Within r²SCAN+U, ZnCr2TiO6 (space group R3) is found to have a net spin moment of 0.6 μB per atom. triclinic CoTi(PO4)2 (space group P-1) was studied in r²SCAN+U, where its net spin moment equals 0.0 μB per atom. Sr6PS4 (space group Cmcm) was studied in r²SCAN+rVV10, where its net spin moment equals 0.1 μB per atom. Within r2SCAN, orthorhombic YMn6Ge6 (space group Immm) is found to have a net spin moment of 0.0 μB per atom. TiCu2P2 (space group P63/mmc) was studied in r2SCAN, where its net spin moment equals 0.0 μB per atom. triclinic Cr(SO4)2 (space group P1) was studied in r²SCAN+U, where its net spin moment equals 0.2 μB per atom. Within r2SCAN, orthorhombic MgHf5Co6 (space group Immm) is found to have a net spin moment of 0.4 μB per atom. Within r²SCAN+U, perovskite SrUO3 is found to have a net spin moment of 0.4 μB per atom. hexagonal Ti6In2Ge (space group P-62m) was studied in r2SCAN, where its net spin moment equals 0.0 μB per atom. Within r²SCAN+U, trigonal FeSnSbO6 (space group P-31c) is found to have a net spin moment of 0.0 μB per atom. hexagonal LuMnO3 (lutetium manganite) (space group P63cm) was studied in r²SCAN+U, where its net spin moment equals 0.3 μB per atom. Within r²SCAN+rVV10, orthorhombic PuI3Br (space group Imma) is found to have a net spin moment of 0.0 μB per atom.